Calculated properties

According to r²SCAN with half a core hole, an O atom (neighbours Ga at 1.96 Å (which has 4 O), Ga at 2.00 Å (4 O), Ga at 2.02 Å (5 O), In at 2.17 Å (5 O); 2.41 Å from the defect) at an O vacancy (charge +2; the missing O was bonded to 1 In, 2 Ga and 1 Zn; nearest metals In at 2.3 Å, Zn at 2.3 Å, Ga at 2.4 Å, Ga at 2.7 Å and Ga at 2.9 Å) in amorphous InGaZnO4 (1 eV broadening, energy scale calibrated to ZnO's measured peak) (remark: such values missed their lab check; a learned potential made the glass; includes a lasting rearrangement of the glass) has a X-ray absorption onset E_onset at the O K edge (0.25 Mb criterion) of 532.78 eV, an O K-edge XAS centroid (528–548 eV) of 539.00 eV, an O K-edge XAS peak position (1st of 3 peaks) of 535.2 eV, an energy of the 2nd of 3 maxima in the oxygen K-edge X-ray absorption spectrum of 537.9 eV and an O K-edge XANES peak position (peak 3 of 3) of 544.1 eV.